* polar orthorhombic (Pca21) ZrO2 with Sc on 6.25% of the cation sites and compensating vacancies on 1.56% of the O sites, (001) film at 0% biaxial strain, one quasi-random Zr30Sc2O63 cell: r²SCAN+rVV10 mean BEC of Sc 3.95 e, mean BEC of Zr 5.35 e, mean BEC of O -2.67 e